Calculated properties

Within r²SCAN+rVV10, the band of the symmetric C-H stretch of CH3 bonded to N (5 modes per cell) at the reacting site after the step Hf-O-H* + Zr(NMe2)4 → Hf-O-Zr(NMe2)3* + HNMe2 (earlier: HfCl4 binds at O-H and loses Cl as HCl, then H2O replaces the grafted group's Cl with OH, releasing HCl (three times)) on Q³ α-cristobalite SiO2(101) surface (4.9 SiOH nm⁻²) (1.6 nm² per periodic cell) (remark: not checked against measurements; the product may have lower forms) is found to have an infrared intensity per cell for polarization perpendicular to the surface of 160 km/mol.